[DFT-r2SCAN] cadmium oxide (CdO2) in #61: E_form = -0.66 eV per atom
[DFT-HSE06] Mn3NbO8 in P2: E_form = -1.96 eV per atom
[HSE06+D3] TcH8As4O16 in #2: E_form = -1.15 eV per atom
[BEEF-vdW] barium rhenium osmium silicide (BaRe2Os2Si4) in #12: E_form = -0.25 eV per atom
[r2SCAN+rVV10] LiAlSiS4 in #20: E_form = -1.12 eV per atom
[DFT-r2SCAN] BaCd2Sb2 in Pnma: E_form = -0.67 eV per atom
[DFT-r2SCAN] cobalt beryllium silicide (CoBe4Si) in #216: E_form = -0.15 eV per atom
[DFT-PBEsol] Ba7La6Mg16Au18Te13 in #123: E_form = -1.03 eV per atom
[DFT-r2SCAN] sodium copper vanadium sulfide (NaCu2VS4) in #111: E_form = -0.88 eV per atom
[DFT-r2SCAN] calcium zirconium nitride (Ca4ZrN3) in #11: E_form = -1.17 eV per atom
[DFT-r2SCAN] titanium molybdenum nitride (TiMo3N) in #129: E_form = -0.69 eV per atom
[rev-vdW-DF2] PdSe2 in Pa-3: E_form = -0.27 eV per atom
[DFT-HSE06] calcium gallium oxide (CaGa2O4) in #166: E_form = -2.21 eV per atom
[DFT-r2SCAN] Be7SiN6 in #25: E_form = -1.22 eV per atom
[DFT-HSE06] sodium lithium lutetium oxide (Na3Li3Lu4O9) in #11: E_form = -2.73 eV per atom
[DFT-r2SCAN] YCuS2 in P3m1: E_form = -1.60 eV per atom